| compound | space group | case | method | remark | result |
|---|---|---|---|---|---|
| polar tetragonal (P4mm) BaTiO3(001) slab between the (001) faces of two short-circuited chromium electrodes | - | 16 cation planes thick, ending in TiO2 below and BaO above, bcc Cr strained to fit the film, abrupt single-domain model, polarized away from the top interface, reached by spontaneous reversal from the opposite polarity | spin-polarized r2SCAN+rVV10 on geometries relaxed without spin | the same calculation in HSE06 missed its lab check; carriers spilled into the film in r2SCAN+rVV10, so barriers and fields reflect a pinned band edge, not the interface; electrons in the film probably pin an interface's barrier | electron barrier height for polarization directed away from the interface -0.48 eV; φBn at the interface where P points from the film into the electrode 0.05 eV; p-type Schottky barrier with polarisation pointing away from the interface 2.72 eV; EF − EV at the interface that the polarisation points towards 2.19 eV |
| an O vacancy with added H near the interface of HfO2/SiO2 on Si(001) | - | 0.1 Å into the amorphous SiO2 from interface 1, the upper (001) face of Si against SiO2 | r2SCAN meta-GGA | one site in one model; not checked against measurements | passivation energy E_pass vs. molecular H2 (EF = Ev + Eg/2 of Si, exothermic if negative) 0.66 eV |
| baddeleyite-type HfO2 | - | Nb_Hf–V_O pair, charge -1, spin 1, on the O site with 4 Hf at a mean 2.20 Å, about C1 symmetry, nucleus: Nb with 6 O at 2.12 to 2.26 Å, part of the defect and with the most spin | r2SCAN on HSE06 geometries | - | local spin population from Voronoi analysis 1.429 electrons |
| BiSbTe3 | P2/m, monoclinic | Cr_i center, alloy with ordered site occupancies | DD-RSH-CAM | a lower state may be missing; a further charge may be stable; this method missed its lab check | lowest thermodynamically stable charge state 0.00 e |
| the reaction CH3CH(CH)O* → CH3CHCH* + O* on Si/Ti-terminated C54-TiSi2(131) (axes a < b < c) | - | - | rev-vdW-DF2 | this method missed its lab check | forward barrier Ea,fwd, referenced to the adsorbed reactant 0.68 eV |
| rock-salt CaO supercell with 2 of its 16 Ca atoms replaced by Ba | - | one quasi-random cell, stress-free, space group Fmmm | DFT (PBEsol) | not checked against measurements | lowest Γ-point optical phonon frequency (32-atom cell, no LO-TO splitting) 93 cm-1; highest zone-centre optical phonon frequency in the 32-atom cell without LO-TO splitting 501 cm-1 |
| a-In-Zn-O (cation ratio In:Zn = 1:5) | - | Zn atom (bonded to 4 O; 2.44 Å from the defect) at interstitial H (charge +1; as a hydroxyl; nearest metals Zn at 2.3 Å, Zn at 2.4 Å, Zn at 2.8 Å, Zn at 2.8 Å and Zn at 2.8 Å) | r2SCAN meta-GGA | not checked against measurements; a learned potential made the glass; without the cell's charged background, about 0.2 eV higher per unit of positive charge; with the core hole its sign may differ | Zn 1s binding energy shift without final-state effects, relative to the Zn average in the defect-free film -0.02 eV; initial-state Zn 1s core-level shift (CLS) from the same atom's binding energy in the pristine structure -0.07 eV |
| a-Ga-Zn-O (cation ratio Ga:Zn = 2:1) | - | 12 non-hydroxyl O atoms (those within 4 Å of the defect) at interstitial H (charge +1; as a hydroxyl; nearest metals Ga at 2.4 Å, Ga at 2.4 Å, Ga at 2.6 Å, Ga at 2.9 Å and Ga at 2.9 Å) | r2SCAN meta-GGA | not checked against measurements; a learned potential made the glass; includes a lasting rearrangement of the glass; without the cell's charged background, about 0.2 eV higher per unit of positive charge | mean initial-state O 1s core-level shift (CLS) in binding energy vs. the same atoms without the defect -0.12 eV |
| wurtzite GaN | P63mc | Be on Ga's site next to In on Ga's site, charge 0, spin 1/2, about C1 symmetry, nucleus: In with 4 N at 2.10 to 2.12 Å, part of the defect, 3.82 Å from the atom with the most spin | PBEsol on HSE06 geometries | the isotropic part lacks core polarization | isotropic part of the ¹¹⁵In hyperfine interaction -9.26 MHz; ¹¹⁵In dipolar hyperfine coupling T (A∥ = A_iso + 2T) 0.55 MHz |
| amorphous InGaZnO4 (cooled at 3 K/ps) | - | Zn atom (neighbours O at 1.89, 2.00 and 2.07 Å; H at 1.56 Å; nearest metal Zn at 2.71 Å; 1.56 Å from the defect) at an O vacancy holding one H (charge -1; as H on metal; the missing O was bonded to 2 In and 1 Zn; nearest metals In at 1.8 Å, In at 1.9 Å, Zn at 2.2 Å, Ga at 3.3 Å and Zn at 3.5 Å) | LAK on r2SCAN geometries | such values missed their lab check; a learned potential made the glass; it may ionize in a larger cell; metals trap two of the electrons, and in HSE06 such forms are almost never as stable as charge +1; the sign means little, as η is near 1 | ⁶⁷Zn C_Q -20.1 MHz; electric field gradient asymmetry parameter 0.92 |
| CpHf(NMe2)3 adsorbed on clean Pd(111) | - | adsorbed as the whole molecule, 0.95 per square nanometre | r2SCAN+rVV10 | - | adsorbate charge state from Bader charge analysis (net charge, electron gain negative) 0.38 e; adsorption-induced work function change -2.00 eV |
| ordered Hf0.5Zr0.5O2 | Pc, monoclinic | C_O–Y_Hf pair, chemically ordered alloy, most stable configuration at every charge state | HSE06 hybrid DFT | not checked against measurements | lowest principal value of the elastic dipole tensor for q = +1, EF = E_VBM (positive = expansive) 8.0 eV; middle eigenvalue of the elastic dipole tensor, charge state +1, EF at the valence band maximum (positive for lattice expansion) 16.0 eV; P1 in the +1 charge state for EF = Ev (elastic dipole principal values ordered P1 ≥ P2 ≥ P3, positive for dilatation of the crystal) 22.7 eV |
| Mo(110), with half a layer of O in threefold hollows (2×1) | - | one impact of a neutral 50 eV Ar atom, incident at 30° from the normal, on a line that passes 0.18 Å from Mo at the top and 1.82 Å from O 1.1 Å above the top, slab at 0 K, depths below the host's highest atom, negative above it | r2SCAN molecular dynamics | one trajectory, not a mean | kinetic energy of the substrate at t = 0.8 fs 0.00 eV; kinetic energy of the substrate at t = 5 fs 0.00 eV; kinetic energy of the substrate at t = 9.2 fs 0.00 eV; kinetic energy of the substrate at t = 13.4 fs 0.00 eV; kinetic energy of the substrate at t = 17.6 fs 0.02 eV; kinetic energy of the substrate at t = 22.8 fs 2.13 eV |
| reaction ScCp3* → Sc(cyclo[CCHCHCHCH])Cp2* + H* on Al/Sc-terminated Al3Sc(111) precovered with 6.9 CH3 per nm² | - | simulation cell of 2.03 nm² in the surface plane | RPBE//rev-vdW-DF2 | the surface itself rearranges; the layer rearranges into a higher form than its reference, and a lower one may exist | apparent activation energy relative to the gas-phase reactant 2.70 eV |
| breaking of the Al-N bond in a cluster model of AlN, AlF2(H2O)-NHAl(OH)2(H2O), on reaction with H3PO4 in the aqueous phase | - | pathway with the entering group first bound to the metal, at 1 M etchant with 3 more explicit waters | ωB97M-V/SMD//B3LYP-D4 | this method missed its lab check; the change with temperature is unreliable; rough, as its top isn't a saddle; the metal has fewer neighbors than in many solids, so may react far more easily than its film; the metal may hold too few waters; ωB97M-V's barriers on metals are below measured ones; forms with a further bridge, which can be much lower, were left out | free energy of activation ΔG_act (80 °C, max. rise from reactants or any prior minimum) 54.6 kJ/mol; log10 of the Eyring rate constant per bond (s⁻¹) at 80 °C and 1 M etchant 4.8; free energy of activation ΔG_act (160 °C, max. rise from reactants or any prior minimum) 53.0 kJ/mol; log10 of the Eyring rate constant per bond (s⁻¹) at 160 °C and 1 M etchant 6.6 |
| attack of H3PO4(aq) that breaks the Si–N bond of Si(OH)3-NHSiH3 (a cluster representing silicon nitride) | - | no extra explicit H2O, [etchant] = 1 M, associative mechanism | ωB97M-V/SMD//B3LYP-D4 | this method missed its lab check; the change with temperature is unreliable; ωB97M-V's Si-N barriers are far below those from measured etch rates | free energy of activation ΔG_act (80 °C, max. rise from reactants or any prior minimum) 41.2 kJ/mol; log10 of the Eyring rate constant per bond (s⁻¹) at 80 °C and 1 M etchant 6.8; free energy of activation ΔG_act (160 °C, max. rise from reactants or any prior minimum) 56.0 kJ/mol; log10 of the Eyring rate constant per bond (s⁻¹) at 160 °C and 1 M etchant 6.2 |